When the (100) facet of stishovite (SiO<sub>2</sub>) (18.9 Å thick) is calculated with PBEsol, the electron affinity (EA) is 3.82 eV. In experiments on SiO2 (amorphous), the electron affinity is 0.9 eV (298 K).
When the (001) surface of NiWO4 in P2/c (9.9 Å film) is calculated with SevenNet-0 (machine-learned potential), the surface energy per unit area is 1.04 J/m2.
When SeS<sub>11</sub> in C2 is calculated with r2SCAN+rVV10 (remark: doubtful: it includes the strain energy of another functional's geometry), the ΔE<sub>mix</sub> vs. P3121 Se and P3121 S is 9.582 meV per atom.
We ran LDA on a (010)-oriented LiMg<sub>2</sub>Sn surface in Cm (9.7 Å thick) and found that its WF is 3.44 eV.
We ran HSE06@PBE on a 2D form of CdI2-type MgI<sub>2</sub> (2-layer-thick film) and found that its calculated bandgap energy is 4.57 eV.
When Si<sub>3</sub>GeSn<sub>2</sub> in Imm2 is calculated with PBEsol, the a is 4.084 Å, the cell parameter along the b axis is 4.140 Å, the c lattice constant is 17.62 Å, the mass per unit volume is 4.394 g/cm³, the average nearest-neighbour interatomic distance is 2.473 Å and the smallest separation between two non-hydrogen atoms is 2.406 Å.
When the (100) surface of tetragonal ZrOS in P4/nmm (9.0 Å film) is calculated with PBE, the surface energy per unit area is 0.73 J/m2.
We ran r2SCAN on Sn<sub>i</sub><sup>0</sup> in Sn<sub>4</sub>As<sub>3</sub> in R-3m (supercell size: 28 atoms) (remark: doubtful) and found that its density of states N(E) averaged over approximately E<sub>F</sub> ± 0.4 eV is 0.268 states/eV per atom.
When a 2D form of C<sub>2</sub>As<sub>2</sub>Te in P-3m1 (number of layers: 1) is calculated with LDA, the density of states N(E) averaged over approximately E<sub>F</sub> ± 0.2 eV is 0.246 states/eV per atom.
We ran PBEsol on a (11-20)-oriented GaAl<sub>2</sub>P<sub>3</sub> surface in P3m1 (7.7 Å thick) and found that its E<sub>vac</sub> − E<sub>VBM</sub> is 5.65 eV.
When Sn<sub>Bi</sub> in a sheet of BiSbSeTe<sub>2</sub> (1/4 substitution) is calculated with LDA, the calculated widest DOS gap near the Fermi level E<sub>F</sub> is 0.413 eV and the calculated electronic gap between occupied and empty levels is 0.000 eV.
When O<sub>i</sub><sup>0</sup> in CsO<sub>2</sub> in I4/mmm (biaxially strained by -2% in the (001) plane, cell of 24 atoms) is calculated with PBEsol, the density of states N(E) averaged over approximately E<sub>F</sub> ± 0.4 eV is 1.165 states/eV per atom.
We ran LDA on Al<sub>Co</sub> in delafossite PdCoO<sub>2</sub> (1/7 substitution) (remark: doubtful: it includes the strain energy of another functional's geometry) and found that its substitution energy is -4.76 eV.
When a sheet of BiSbI6 in P312 (1 layer) is calculated with PBE+D3(BJ), the formation energy is -0.66 eV atom⁻¹.
We ran LDA on N<sub>C</sub> in Ge<sub>5</sub>C<sub>3</sub> in P-43m (16.7% N doping) and found that its calculated electronic gap between occupied and empty levels is 0.000 eV.
We ran PBEsol on a neutral V-on-Nb antisite (site 3 of 3) in Nb3VSe8 in P3m1 (36-atom cell, from the pure elements) (remark: doubtful: it includes the strain energy of another functional's geometry) and found that its defect formation energy is 0.72 eV.